DFT results

With DFT (r2SCAN), we obtain for Pd2RhSn (P4/mmm) an electric field gradient V<sub>zz</sub> at Pd of -4.73 ×10²¹ V/m², an EFG asymmetry (Pd) of 0.31, an absolute value of the nuclear quadrupole coupling constant of palladium of 75.5 MHz, a highest NQR transition frequency for Pd of 22.3 MHz, an electric field gradient V<sub>zz</sub> at Rh of -6.09 ×10²¹ V/m² and an EFG asymmetry (Rh) of 0.00. Calculations on Na<sub>2</sub>BeSiS<sub>4</sub> (I-4) with DFT (r2SCAN) yield an electric field gradient V<sub>zz</sub> at Be of 0.163 ×10²¹ V/m², an EFG asymmetry (Be) of 0.00, an absolute value of the nuclear quadrupole coupling constant of beryllium of 0.209 MHz, a highest NQR transition frequency for Be of 0.104 MHz, an electric field gradient V<sub>zz</sub> at Si of 1.13 ×10²¹ V/m² and an EFG asymmetry (Si) of 0.00. With r2SCAN+rVV10, we obtain for C<sub>16</sub>H<sub>12</sub>FeN<sub>8</sub> (C2/c) an electric field gradient V<sub>zz</sub> at Fe of 3.32 ×10²¹ V/m² and an EFG asymmetry (Fe) of 0.82. Calculations on CsBa<sub>2</sub>Co<sub>2</sub>F<sub>11</sub> (I-4m2) with r2SCAN+U yield an electric field gradient V<sub>zz</sub> at Cs of -6.10 ×10²¹ V/m², an EFG asymmetry (Cs) of 0.00, an absolute value of the nuclear quadrupole coupling constant of cesium of 0.506 MHz, a highest NQR transition frequency for Cs of 0.108 MHz, an electric field gradient V<sub>zz</sub> at Co of 22.8 ×10²¹ V/m² and an EFG asymmetry (Co) of 0.20. With DFT (r2SCAN), we obtain for Y<sub>3</sub>Ag<sub>3</sub>SnS<sub>8</sub> (R-3m) an electric field gradient V<sub>zz</sub> at Ag of 1.55 ×10²¹ V/m², an EFG asymmetry (Ag) of 0.31, an electric field gradient V<sub>zz</sub> at Y of 4.22 ×10²¹ V/m², an EFG asymmetry (Y) of 0.36, an electric field gradient V<sub>zz</sub> at Sn of -1.55 ×10²¹ V/m² and an EFG asymmetry (Sn) of 0.00. With r2SCAN+rVV10, we obtain for C<sub>20</sub>H<sub>12</sub>Cd<sub>3</sub>N<sub>2</sub>O<sub>12</sub> (P-1) an electric field gradient V<sub>zz</sub> at N of -8.31 ×10²¹ V/m², an EFG asymmetry (N) of 0.23, an absolute value of the nuclear quadrupole coupling constant of nitrogen of 4.11 MHz and a highest NQR transition frequency for N of 3.32 MHz. With DFT (r2SCAN), we obtain for LaBeH<sub>5</sub> (Imm2) an electric field gradient V<sub>zz</sub> at La of 4.98 ×10²¹ V/m², an EFG asymmetry (La) of 0.60, an absolute value of the nuclear quadrupole coupling constant of lanthanum of 24.8 MHz, a highest NQR transition frequency for La of 5.11 MHz, an electric field gradient V<sub>zz</sub> at Be of 0.34 ×10²¹ V/m² and an EFG asymmetry (Be) of 0.03. With DFT (r2SCAN), we obtain for Rh6IrPd (P4/mmm) an electric field gradient V<sub>zz</sub> at Pd of -0.43 ×10²¹ V/m², an EFG asymmetry (Pd) of 0.00, an absolute value of the nuclear quadrupole coupling constant of palladium of 6.78 MHz and a highest NQR transition frequency for Pd of 2.04 MHz. With DFT (r2SCAN), we obtain for BaScSi (P4/nmm) an electric field gradient V<sub>zz</sub> at Ba of 2.22 ×10²¹ V/m², an EFG asymmetry (Ba) of 0.00, an absolute value of the nuclear quadrupole coupling constant of barium of 12.7 MHz, a highest NQR transition frequency for Ba of 6.33 MHz, an electric field gradient V<sub>zz</sub> at Sc of 4.25 ×10²¹ V/m² and an EFG asymmetry (Sc) of 0.00. Calculations on Pd<sub>3</sub>Au<sub>2</sub>Zn (Cmmm) with DFT (r2SCAN) yield an electric field gradient V<sub>zz</sub> at Zn of 2.52 ×10²¹ V/m², an EFG asymmetry (Zn) of 0.33, an absolute value of the nuclear quadrupole coupling constant of zinc of 7.44 MHz and a highest NQR transition frequency for Zn of 2.19 MHz. Calculations on PbGa<sub>2</sub>O<sub>5</sub> (Cmcm) with DFT (r2SCAN) yield an electric field gradient V<sub>zz</sub> at Pb of 5.64 ×10²¹ V/m², an EFG asymmetry (Pb) of 0.36, an electric field gradient V<sub>zz</sub> at Ga of 2.82 ×10²¹ V/m², an EFG asymmetry (Ga) of 0.59, an absolute value of the nuclear quadrupole coupling constant of gallium of 11.7 MHz and a highest NQR transition frequency for Ga of 6.16 MHz. With r2SCAN+U, we obtain for LiYbFeF6 (P-1) an electric field gradient V<sub>zz</sub> at Li of -0.048 ×10²¹ V/m², an EFG asymmetry (Li) of 0.26, an absolute value of the nuclear quadrupole coupling constant of lithium of 0.047 MHz, a highest NQR transition frequency for Li of 0.024 MHz, an electric field gradient V<sub>zz</sub> at Fe of 15.5 ×10²¹ V/m² and an EFG asymmetry (Fe) of 0.13. Calculations on LaZnAsN (P6<sub>3</sub>mc) with DFT (r2SCAN) yield an electric field gradient V<sub>zz</sub> at La of 17.8 ×10²¹ V/m², an EFG asymmetry (La) of 0.00, an absolute value of the nuclear quadrupole coupling constant of lanthanum of 88.7 MHz, a highest NQR transition frequency for La of 19.0 MHz, an electric field gradient V<sub>zz</sub> at Zn of -6.80 ×10²¹ V/m² and an EFG asymmetry (Zn) of 0.00. Calculations on Ba<sub>3</sub>Rh<sub>2</sub>Al<sub>3</sub> (Pnma) with DFT (r2SCAN) yield an electric field gradient V<sub>zz</sub> at Rh of 9.04 ×10²¹ V/m² and an EFG asymmetry (Rh) of 0.50. With r2SCAN+rVV10, we obtain for KHg(CN)<sub>2</sub>Cl·H<sub>2</sub>O (Pnma) an electric field gradient V<sub>zz</sub> at K of -1.66 ×10²¹ V/m², an EFG asymmetry (K) of 0.48, an absolute value of the nuclear quadrupole coupling constant of potassium of 2.43 MHz, a highest NQR transition frequency for K of 1.26 MHz, an electric field gradient V<sub>zz</sub> at O of -14.9 ×10²¹ V/m² and an EFG asymmetry (O) of 0.81. With r2SCAN+rVV10, we obtain for Si<sub>5</sub>H<sub>8</sub>Cl<sub>4</sub> (I-4) an electric field gradient V<sub>zz</sub> at Cl of 19.0 ×10²¹ V/m², an EFG asymmetry (Cl) of 0.14, an absolute value of the nuclear quadrupole coupling constant of chlorine of 37.6 MHz and a highest NQR transition frequency for Cl of 18.9 MHz.